Calculated properties

gas-phase reaction SnMe2F2 → SnMe2F + F by PBE0-D3(BJ) -> bond dissociation enthalpy at 298 K 492.5 kJ/mol, reaction entropy at 298 K and 1 bar 143 J/(mol K)
bare Mo(110), C atom (bonded to H, 2 C and Mo, and to 2 Mo of the surface) of intact adsorbed Mo(C6H6)2, coverage 0.89 per nm² by r²SCAN ΔSCF on r²SCAN+rVV10 geometries (remark: not checked against measurements; partly dissociated, with a bond stretched by over 18%; at best metastable, as a reacted form is lower) -> core-level C 1s binding-energy shift (relative to C bonded to H, 2 C and Mo in gaseous Mo(C6H6)2, after adding the adsorbate-free surface's work function) -0.40 eV, initial-state part of the C 1s shift (relative to C bonded to H, 2 C and Mo in gaseous Mo(C6H6)2, after adding the adsorbate-free surface's work function) 2.22 eV, final-state (screening) part of the C 1s shift (relative to C bonded to H, 2 C and Mo in gaseous Mo(C6H6)2, after adding the adsorbate-free surface's work function) -2.62 eV
4-layer MoS₂ with AbA BcB CaC AbA stacking, planes listed from the bottom, A/B/C for anions, vertical displacement field given as D/ε0, positive values point upward, atomic coordinates frozen by HSE06 on r²SCAN+rVV10 geometries (remark: not checked against measurements) -> out-of-plane electronic polarizability per area over ε0 (slope of the potential step against the field) 20.30 Å
V₈N (space group P4₂/mnm) by rev-vdW-DF2 (remark: not checked against measurements) -> harmonic free energy of formation at 200 °C (from solid V and N2 gas at 1 bar) -0.287 eV/atom, harmonic free energy of formation at 300 °C (from solid V and N2 gas at 1 bar) -0.271 eV/atom, harmonic free energy of formation at 400 °C (from solid V and N2 gas at 1 bar) -0.255 eV/atom
O₃ adsorption complex on hydroxylated wz-ZnO(10-10) (3.0 terminal OH/nm², 3.0 bridging OH/nm², 3.0 H₂O/nm²), molecular adsorbate, areal density 0.75 nm⁻² by r²SCAN+rVV10 (remark: the gap nearly closes, so it's sensitive to the cell and method) -> shortest nonbonded distance from adsorbate O to surface Zn 2.69 Å, largest change in O-O bond length on adsorption 0.020 Å
Ge-doped m-Hf₀.₅Zr₀.₅O₂ (space group P21/c), 3.12 cat.% Ge, with uncompensated O vacancies at 3.12% of O sites, relaxed lattice parameters and positions (zero stress), one Zr₁₆Hf₁₅GeO₆₂ SQS, no configurational averaging by HSE06 on r²SCAN+rVV10 geometries (remark: not checked against measurements) -> calculated band gap (counting any defect levels) 2.75 eV
freestanding (111)-oriented monoclinic HfO₂ (P21/c) thin film with a thickness of 5 cation layers, 4 O replaced by NH on each surface per 49 Å² cell by one-shot HSE06 on r²SCAN+rVV10 orbitals and geometries (remark: this method missed its lab check; sensitive to the arrangement of H; the k-mesh can miss a band edge) -> ionisation energy (from the bulk band edge, mean of both faces) 6.39 eV
quartz (SiO₂) (space group P3₂21), F_O–V_Si center, minimum-energy configuration at every charge state by r2SCAN meta-GGA (remark: not checked against measurements) -> relaxation volume (charge +1, Fermi level at the valence band top) -5.8 Å³, relaxation volume (charge +1, Fermi level at the conduction band bottom) 9.1 Å³, slope of the formation energy with tensile biaxial strain in the (001) plane (charge +1, Fermi level at the valence band top) 52 meV/%, slope of the formation energy with tensile strain under uniaxial stress along [100] (charge +1, Fermi level at the valence band top, minimum over orientations) -61 meV/%, slope of the formation energy with tensile strain under uniaxial stress along [100] (charge +1, Fermi level at the valence band top, maximum over orientations) 110 meV/%
polar orthorhombic Hf₀.₅Zr₀.₅O₂ (No. 29) with 3.12% of the anions replaced by N and 1.56% of the O sites vacant to balance charge, stress-free boundary conditions, one quasirandom Hf₁₆Zr₁₆O₆₁N₂ simulation cell, whole-cell polarization switching that swaps polar and spacer layers by r²SCAN+rVV10 -> mean travel of the anions relative to the cations 0.553 Å, effective charge of an anion over its travel -1.99 e
InGaZnO₄ (space group P2/m), point defect P_O, cation-ordered model, O sublattice site surrounded by 2 Ga + 2 Zn at 2.03 Å on average, spin moment 0 μB at charge +1 and 1 μB at charge 0, higher-energy local minimum at charge +1 by DD-r²SCAN (remark: one charge is never the lowest (negative U)) -> transition level above valence band (+1/0) 2.65 eV, transition level below conduction band (+1/0) 1.43 eV
surface decomposition of SiH₂F₂* to SiHF₂* + H* on the Si termination of TaSi₂(10-12) by harmonic transition-state theory on optB88-vdW//rev-vdW-DF2 (remark: the same calculation in rev-vdW-DF2 missed its lab check on barriers) -> log10 of the forward rate constant in s⁻¹ (200 °C) 12.5, log10 of the forward rate constant in s⁻¹ (300 °C) 12.7, log10 of the forward rate constant in s⁻¹ (400 °C) 12.8, log10 of the backward rate constant in s⁻¹ (300 °C, per site at unit coverages) 10.3, log10 of the reaction probability per collision from the gas (300 °C) 0.0
Cl on O's site in a stack of amorphous HfO2 between Ti3AlC(001) electrodes, 1.9 Å from the electrode's outer plane at interface 1, at a site bonded to 1 Al + 2 Hf, 7.2×10¹³ per cm² by LAK (remark: one site in one model) -> number of Bader electrons that the electrode gains from the defect 0.20, Bader charge of the Cl atom -0.89 e